r2SCAN+rVV10 run on perovskite-phase SrHfO₃ with Sr and O vacancies (1 and 1, respectively, per 8 formula units), lowest arrangement found, stress-free, space group Pm (remark: not checked against measurements) finished: Hf effective coordination number = 5.7, largest deviation of Hf from its ideal lattice site = 0.19 Å, largest deviation of O from its ideal lattice site = 0.62 Å
r2SCAN+rVV10 run on perovskite SrTiO3 with 1 Hf for Ti in 4 formula units, (001) film at +3% biaxial strain, space group P2 (remark: not checked against measurements; for one orientation of the dopants) finished: Hf effective coordination number = 5.9, largest deviation of Hf from its ideal lattice site = 0.09 Å, mean distance between titanium and its coordinating neighbours = 1.936 Å, minimum first-shell bond length R_min of Ti = 1.848 Å, Ti effective coordination number = 5.2, largest deviation of Ti from its ideal lattice site = 0.23 Å
r2SCAN+rVV10 run on (001)-oriented anatase TiO₂/HfO₂ superlattice, 3 and 1 cation planes in turn, stress-free, space group C2 (remark: not checked against measurements; its symmetry isn't settled) finished: Hf effective coordination number = 5.7, largest deviation of Hf from its ideal lattice site = 0.00 Å, largest deviation of O from its ideal lattice site = 0.17 Å
r2SCAN+rVV10 run on Hf-substituted rutile TiO₂ (1 Hf_Ti per 16-f.u. cell), stress-free, space group Fmmm (remark: not checked against measurements) finished: Hf effective coordination number = 6, largest deviation of Hf from its ideal lattice site = 0.00 Å, largest deviation of O from its ideal lattice site = 0.11 Å
r2SCAN+rVV10 run on tetragonal Hf₀.₅Zr₀.₅O₂ in P42/nmc with non-compensating O vacancies at 6.25% of the O sites, stress-free, one quasi-random Hf16Zr16O60 cell finished: effective coordination number of hafnium = 6.5, average bond length lav of Hf = 2.133 Å, effective coordination number of zirconium = 6.2, average bond length lav of Zr = 2.161 Å, effective coordination number of oxygen = 3.4, average bond length lav of O = 2.146 Å
r2SCAN+rVV10 run on t-Hf₀.₅Zr₀.₅O₂ (P42/nmc), clamped to the polar phase's (111) plane at -2% biaxial strain, in its own lowest orientation, one quasi-random Hf16Zr16O64 cell (remark: the tetragonal cell is distorted, and is tetragonal only on average) finished: effective coordination number of hafnium = 6.3, average bond length lav of Hf = 2.122 Å, effective coordination number of zirconium = 6.3, average bond length lav of Zr = 2.134 Å, effective coordination number of oxygen = 3.2, average bond length lav of O = 2.131 Å
r2SCAN+rVV10 run on antipolar orthorhombic (Pbca) Hf0.75Zr0.25O2, stress-free, one quasi-random Hf24Zr8O64 cell finished: effective coordination number of hafnium = 6.9, average bond length lav of Hf = 2.135 Å, effective coordination number of zirconium = 6.8, average bond length lav of Zr = 2.147 Å, effective coordination number of oxygen = 3.5, average bond length lav of O = 2.136 Å
r2SCAN+rVV10 run on perovskite SrHfO₃ supercell of 8 formula units with 1 Hf replaced by Al and another 1 by Nb, lowest arrangement found, stress-free, space group P-1 (remark: not checked against measurements) finished: Hf effective coordination number = 6, largest deviation of Hf from its ideal lattice site = 0.00 Å, mean distance between niobium and its coordinating neighbours = 1.991 Å, minimum first-shell bond length R_min of Nb = 1.988 Å, Nb effective coordination number = 6, largest deviation of Nb from its ideal lattice site = 0.00 Å
r2SCAN+rVV10 run on Hf-substituted rutile TiO₂ (4 Hf_Ti per 8-f.u. cell), one quasi-random cell, stress-free, space group Cm (remark: not checked against measurements) finished: Hf effective coordination number = 6, largest deviation of Hf from its ideal lattice site = 0.07 Å, largest deviation of O from its ideal lattice site = 0.11 Å
r2SCAN+rVV10 run on o-Hf₀.₅Zr₀.₅O₂ (Pca2₁, polar) with 3.12% of O sites vacant and uncompensated, (111) film at 0% biaxial strain, one quasi-random Hf16Zr16O62 cell finished: effective coordination number of hafnium = 6.7, average bond length lav of Hf = 2.133 Å, effective coordination number of zirconium = 6.4, average bond length lav of Zr = 2.140 Å, effective coordination number of oxygen = 3.4, average bond length lav of O = 2.135 Å
r2SCAN+rVV10 run on monoclinic HfO₂ (P21/c), clamped to the polar phase's (011) plane at -1% biaxial strain, in its own lowest orientation finished: effective coordination number of hafnium = 6.4, average bond length lav of Hf = 2.131 Å, effective coordination number of oxygen = 3.3, average bond length lav of O = 2.134 Å
r2SCAN+rVV10 run on perovskite compound PbHfO₃, stress-free, space group R3c (remark: not checked against measurements) finished: Hf effective coordination number = 5.9, largest deviation of Hf from its ideal lattice site = 0.17 Å, largest deviation of O from its ideal lattice site = 0.27 Å
r2SCAN+rVV10 run on monoclinic (P21/c) Hf0.5Zr0.5O2 with uncompensated vacancies on 1.56% of the O sites, clamped to the polar phase's (001) plane at 0% biaxial strain, in its own lowest orientation, one quasi-random Hf16Zr16O63 cell finished: effective coordination number of hafnium = 6.7, average bond length lav of Hf = 2.127 Å, effective coordination number of zirconium = 6.5, average bond length lav of Zr = 2.136 Å, effective coordination number of oxygen = 3.4, average bond length lav of O = 2.131 Å
r2SCAN+rVV10 run on wurtzite Al₀.₆₇Sc₀.₃₃N co-doped with Ca (2.08% of cation sites) and Hf (2.08% of cation sites), stress-free, one quasi-random Al30Sc16HfCaN48 cell finished: effective coordination number of hafnium = 4.2, average bond length lav of Hf = 2.073 Å, effective coordination number of nitrogen = 3.7, average bond length lav of N = 1.954 Å
r2SCAN+rVV10 run on a (001) superlattice of rutile TiO2 and HfO2, 7 and 1 cation planes in turn, stress-free, space group Pmna (remark: not checked against measurements) finished: Hf effective coordination number = 6, largest deviation of Hf from its ideal lattice site = 0.00 Å, largest deviation of O from its ideal lattice site = 0.12 Å
r2SCAN+rVV10 run on m-phase HfO₂ (P21/c), uncompensated V_O site fraction 3.12%, clamped to the polar phase's (111) plane at -2% biaxial strain, in its own lowest orientation, Hf32O62 cell (remark: the monoclinic phase is strongly distorted) finished: effective coordination number of hafnium = 6.2, average bond length lav of Hf = 2.109 Å, effective coordination number of oxygen = 3.3, average bond length lav of O = 2.113 Å